Within HSE, LaCoN3 (C2/m, monoclinic) is found to have a lattice thermal conductivity along the a axis at 300 K from the Boltzmann transport equation with HSE06 of 3.36 W/(m·K), a lattice contribution to the thermal conductivity along b at 300 K (Boltzmann transport, HSE06 hybrid functional) of 1.88 W/(m·K), a phonon thermal conductivity along c at 300 K from Boltzmann transport calculations with the HSE06 hybrid functional of 1.95 W/(m·K), a phonon mean free path at which the normalized cumulative κ_L reaches 0.5 (BTE with HSE06, T = 300 K) of 19.6 nm, a mean lattice contribution to the thermal conductivity at 300 K with all elements monoisotopic (Boltzmann equation, HSE06) of 2.41 W/(m·K) and a fraction of the scattering of heat-carrying phonons arising from four-phonon (4ph) processes in an HSE06 Boltzmann transport calculation at 300 K of 25.0 %.
KSrNb2O6F (Immm) was studied in HSE, where its lattice thermal conductivity along the a axis at 300 K from the Boltzmann transport equation with HSE06 equals 3.93 W/(m·K), its lattice contribution to the thermal conductivity along b at 300 K (Boltzmann transport, HSE06 hybrid functional) equals 3.48 W/(m·K), its phonon thermal conductivity along c at 300 K from Boltzmann transport calculations with the HSE06 hybrid functional equals 1.11 W/(m·K), its phonon mean free path at which the normalized cumulative κ_L reaches 0.5 (BTE with HSE06, T = 300 K) equals 3.5 nm, its mean lattice contribution to the thermal conductivity at 300 K with all elements monoisotopic (Boltzmann equation, HSE06) equals 2.84 W/(m·K) and its fraction of the scattering of heat-carrying phonons arising from four-phonon (4ph) processes in an HSE06 Boltzmann transport calculation at 300 K equals 15.6 %.
Within HSE, LaAuO2 (R-3m, rhombohedral) is found to have a lattice thermal conductivity along the a axis at 300 K from the Boltzmann transport equation with HSE06 of 8.02 W/(m·K), a lattice contribution to the thermal conductivity along b at 300 K (Boltzmann transport, HSE06 hybrid functional) of 8.02 W/(m·K), a phonon thermal conductivity along c at 300 K from Boltzmann transport calculations with the HSE06 hybrid functional of 11.58 W/(m·K), a phonon mean free path at which the normalized cumulative κ_L reaches 0.5 (BTE with HSE06, T = 300 K) of 61.5 nm, a mean lattice contribution to the thermal conductivity at 300 K with all elements monoisotopic (Boltzmann equation, HSE06) of 9.21 W/(m·K) and a fraction of the scattering of heat-carrying phonons arising from four-phonon (4ph) processes in an HSE06 Boltzmann transport calculation at 300 K of 15.5 %.
AgCd2AlS4 (I-42m, tetragonal) was studied in HSE, where its lattice thermal conductivity along the a axis at 300 K from the Boltzmann transport equation with HSE06 equals 2.92 W/(m·K), its lattice contribution to the thermal conductivity along b at 300 K (Boltzmann transport, HSE06 hybrid functional) equals 2.92 W/(m·K), its phonon thermal conductivity along c at 300 K from Boltzmann transport calculations with the HSE06 hybrid functional equals 2.74 W/(m·K), its phonon mean free path at which the normalized cumulative κ_L reaches 0.5 (BTE with HSE06, T = 300 K) equals 116.2 nm, its mean lattice contribution to the thermal conductivity at 300 K with all elements monoisotopic (Boltzmann equation, HSE06) equals 2.87 W/(m·K) and its fraction of the scattering of heat-carrying phonons arising from four-phonon (4ph) processes in an HSE06 Boltzmann transport calculation at 300 K equals 25.5 %.
Within HSE, Mg4CdS5 (R3m) is found to have a lattice thermal conductivity along the a axis at 300 K from the Boltzmann transport equation with HSE06 of 19.33 W/(m·K), a lattice contribution to the thermal conductivity along b at 300 K (Boltzmann transport, HSE06 hybrid functional) of 19.33 W/(m·K), a phonon thermal conductivity along c at 300 K from Boltzmann transport calculations with the HSE06 hybrid functional of 5.51 W/(m·K), a phonon mean free path at which the normalized cumulative κ_L reaches 0.5 (BTE with HSE06, T = 300 K) of 42.6 nm, a mean lattice contribution to the thermal conductivity at 300 K with all elements monoisotopic (Boltzmann equation, HSE06) of 15.43 W/(m·K) and a fraction of the scattering of heat-carrying phonons arising from four-phonon (4ph) processes in an HSE06 Boltzmann transport calculation at 300 K of 11.8 %.
Within HSE, orthorhombic ZnSnN2 (Pna21) is found to have a lattice thermal conductivity along the a axis at 300 K from the Boltzmann transport equation with HSE06 of 45.55 W/(m·K), a lattice contribution to the thermal conductivity along b at 300 K (Boltzmann transport, HSE06 hybrid functional) of 44.15 W/(m·K), a phonon thermal conductivity along c at 300 K from Boltzmann transport calculations with the HSE06 hybrid functional of 47.73 W/(m·K), a phonon mean free path at which the normalized cumulative κ_L reaches 0.5 (BTE with HSE06, T = 300 K) of 257.1 nm, a mean lattice contribution to the thermal conductivity at 300 K with all elements monoisotopic (Boltzmann equation, HSE06) of 52.73 W/(m·K) and a fraction of the scattering of heat-carrying phonons arising from four-phonon (4ph) processes in an HSE06 Boltzmann transport calculation at 300 K of 5.1 %.
MgCN2 (R-3m) was studied in HSE, where its lattice thermal conductivity along the a axis at 300 K from the Boltzmann transport equation with HSE06 equals 19.77 W/(m·K), its lattice contribution to the thermal conductivity along b at 300 K (Boltzmann transport, HSE06 hybrid functional) equals 19.77 W/(m·K), its phonon thermal conductivity along c at 300 K from Boltzmann transport calculations with the HSE06 hybrid functional equals 26.23 W/(m·K), its phonon mean free path at which the normalized cumulative κ_L reaches 0.5 (BTE with HSE06, T = 300 K) equals 19.4 nm, its mean lattice contribution to the thermal conductivity at 300 K with all elements monoisotopic (Boltzmann equation, HSE06) equals 22.56 W/(m·K) and its fraction of the scattering of heat-carrying phonons arising from four-phonon (4ph) processes in an HSE06 Boltzmann transport calculation at 300 K equals 27.1 %.
Within HSE, BaSrTa2O7 (Immm, orthorhombic) is found to have a lattice thermal conductivity along the a axis at 300 K from the Boltzmann transport equation with HSE06 of 5.67 W/(m·K), a lattice contribution to the thermal conductivity along b at 300 K (Boltzmann transport, HSE06 hybrid functional) of 4.56 W/(m·K), a phonon thermal conductivity along c at 300 K from Boltzmann transport calculations with the HSE06 hybrid functional of 1.80 W/(m·K), a phonon mean free path at which the normalized cumulative κ_L reaches 0.5 (BTE with HSE06, T = 300 K) of 10.8 nm, a mean lattice contribution to the thermal conductivity at 300 K with all elements monoisotopic (Boltzmann equation, HSE06) of 4.02 W/(m·K) and a fraction of the scattering of heat-carrying phonons arising from four-phonon (4ph) processes in an HSE06 Boltzmann transport calculation at 300 K of 7.7 %.
KCuZrSe3 (Cmcm, orthorhombic) was studied in HSE, where its lattice thermal conductivity along the a axis at 300 K from the Boltzmann transport equation with HSE06 equals 1.96 W/(m·K), its lattice contribution to the thermal conductivity along b at 300 K (Boltzmann transport, HSE06 hybrid functional) equals 0.44 W/(m·K), its phonon thermal conductivity along c at 300 K from Boltzmann transport calculations with the HSE06 hybrid functional equals 1.71 W/(m·K), its phonon mean free path at which the normalized cumulative κ_L reaches 0.5 (BTE with HSE06, T = 300 K) equals 7.9 nm, its mean lattice contribution to the thermal conductivity at 300 K with all elements monoisotopic (Boltzmann equation, HSE06) equals 1.38 W/(m·K) and its fraction of the scattering of heat-carrying phonons arising from four-phonon (4ph) processes in an HSE06 Boltzmann transport calculation at 300 K equals 16.8 %.
Measurements on ZnO (P63mc) find a thermal conductivity of 60 W/(m K) (wurtzite, in the basal plane) and a thermal conductivity of 54 W/(m K) (single crystal, along c, 300 K). zincite (zinc monoxide) was studied in HSE, where its lattice thermal conductivity along the a axis at 300 K from the Boltzmann transport equation with HSE06 equals 55.77 W/(m·K), its lattice contribution to the thermal conductivity along b at 300 K (Boltzmann transport, HSE06 hybrid functional) equals 55.77 W/(m·K), its phonon thermal conductivity along c at 300 K from Boltzmann transport calculations with the HSE06 hybrid functional equals 58.56 W/(m·K), its phonon mean free path at which the normalized cumulative κ_L reaches 0.5 (BTE with HSE06, T = 300 K) equals 191.1 nm, its mean lattice contribution to the thermal conductivity at 300 K with all elements monoisotopic (Boltzmann equation, HSE06) equals 62.88 W/(m·K) and its fraction of the scattering of heat-carrying phonons arising from four-phonon (4ph) processes in an HSE06 Boltzmann transport calculation at 300 K equals 12.0 %.
Within HSE, lithium orthotitanate (Cmcm, orthorhombic) is found to have a lattice thermal conductivity along the a axis at 300 K from the Boltzmann transport equation with HSE06 of 8.38 W/(m·K), a lattice contribution to the thermal conductivity along b at 300 K (Boltzmann transport, HSE06 hybrid functional) of 7.53 W/(m·K), a phonon thermal conductivity along c at 300 K from Boltzmann transport calculations with the HSE06 hybrid functional of 10.75 W/(m·K), a phonon mean free path at which the normalized cumulative κ_L reaches 0.5 (BTE with HSE06, T = 300 K) of 24.6 nm, a mean lattice contribution to the thermal conductivity at 300 K with all elements monoisotopic (Boltzmann equation, HSE06) of 8.97 W/(m·K) and a fraction of the scattering of heat-carrying phonons arising from four-phonon (4ph) processes in an HSE06 Boltzmann transport calculation at 300 K of 9.0 %.
When HfO2 (P21/c) is measured, the thermal conductivity is 1.14 W/(m K) (monoclinic). Within HSE, m-hafnium dioxide is found to have a lattice thermal conductivity along the a axis at 300 K from the Boltzmann transport equation with HSE06 of 12.41 W/(m·K), a lattice contribution to the thermal conductivity along b at 300 K (Boltzmann transport, HSE06 hybrid functional) of 13.19 W/(m·K), a phonon thermal conductivity along c at 300 K from Boltzmann transport calculations with the HSE06 hybrid functional of 10.52 W/(m·K), a phonon mean free path at which the normalized cumulative κ_L reaches 0.5 (BTE with HSE06, T = 300 K) of 38.4 nm, a mean lattice contribution to the thermal conductivity at 300 K with all elements monoisotopic (Boltzmann equation, HSE06) of 12.18 W/(m·K) and a fraction of the scattering of heat-carrying phonons arising from four-phonon (4ph) processes in an HSE06 Boltzmann transport calculation at 300 K of 3.6 %.
Within HSE, Sm2CoMnO6 (P21/c, monoclinic) (remark: without scattering by spins) is found to have a lattice thermal conductivity along the a axis at 300 K from the Boltzmann transport equation with HSE06 of 5.81 W/(m·K), a lattice contribution to the thermal conductivity along b at 300 K (Boltzmann transport, HSE06 hybrid functional) of 5.27 W/(m·K), a phonon thermal conductivity along c at 300 K from Boltzmann transport calculations with the HSE06 hybrid functional of 6.29 W/(m·K), a mean lattice contribution to the thermal conductivity at 300 K with all elements monoisotopic (Boltzmann equation, HSE06) of 6.05 W/(m·K) and a κ_ph at 300 K along the most thermally conductive direction, from the BTE at the HSE06 level of 6.94 W/(m·K).
pyrochlore yttrium digermanate was studied in HSE, where its lattice thermal conductivity along the a axis at 300 K from the Boltzmann transport equation with HSE06 equals 6.33 W/(m·K), its lattice contribution to the thermal conductivity along b at 300 K (Boltzmann transport, HSE06 hybrid functional) equals 6.33 W/(m·K), its phonon thermal conductivity along c at 300 K from Boltzmann transport calculations with the HSE06 hybrid functional equals 6.33 W/(m·K), its phonon mean free path at which the normalized cumulative κ_L reaches 0.5 (BTE with HSE06, T = 300 K) equals 41.0 nm, its mean lattice contribution to the thermal conductivity at 300 K with all elements monoisotopic (Boltzmann equation, HSE06) equals 6.35 W/(m·K) and its fraction of the scattering of heat-carrying phonons arising from four-phonon (4ph) processes in an HSE06 Boltzmann transport calculation at 300 K equals 13.0 %.
Within HSE, CaTm2O4 (Fd-3m, cubic) is found to have a lattice thermal conductivity along the a axis at 300 K from the Boltzmann transport equation with HSE06 of 14.74 W/(m·K), a lattice contribution to the thermal conductivity along b at 300 K (Boltzmann transport, HSE06 hybrid functional) of 14.74 W/(m·K), a phonon thermal conductivity along c at 300 K from Boltzmann transport calculations with the HSE06 hybrid functional of 14.74 W/(m·K), a phonon mean free path at which the normalized cumulative κ_L reaches 0.5 (BTE with HSE06, T = 300 K) of 167.4 nm, a mean lattice contribution to the thermal conductivity at 300 K with all elements monoisotopic (Boltzmann equation, HSE06) of 14.76 W/(m·K) and a fraction of the scattering of heat-carrying phonons arising from four-phonon (4ph) processes in an HSE06 Boltzmann transport calculation at 300 K of 3.4 %.
Within HSE, LiNbN2 (Pnma, orthorhombic) is found to have a lattice thermal conductivity along the a axis at 300 K from the Boltzmann transport equation with HSE06 of 7.45 W/(m·K), a lattice contribution to the thermal conductivity along b at 300 K (Boltzmann transport, HSE06 hybrid functional) of 13.18 W/(m·K), a phonon thermal conductivity along c at 300 K from Boltzmann transport calculations with the HSE06 hybrid functional of 6.63 W/(m·K), a phonon mean free path at which the normalized cumulative κ_L reaches 0.5 (BTE with HSE06, T = 300 K) of 32.6 nm, a mean lattice contribution to the thermal conductivity at 300 K with all elements monoisotopic (Boltzmann equation, HSE06) of 9.14 W/(m·K) and a fraction of the scattering of heat-carrying phonons arising from four-phonon (4ph) processes in an HSE06 Boltzmann transport calculation at 300 K of 10.8 %.